Simulation summary

At the PBEsol ΔSCF on r2SCAN+rVV10 geometries level, a surface Al atom (bonded to 3 O, and to Cl of the adsorbate; 0.4 Å above the adsorbate-free surface's top heavy atom; one of 3 alike) beside intact adsorbed AlCl3 on clean α-Al$_{2}$O$_{3}$(0001) (coverage 0.73 per nm²) (remark: its lab check passed, but had no case like this; its calibration, in a metal, may not carry over) shows a core-level Al 2p3/2 binding energy (from the vacuum level of the adsorbate-free surface, calibrated to one measured line) of 78.98 eV.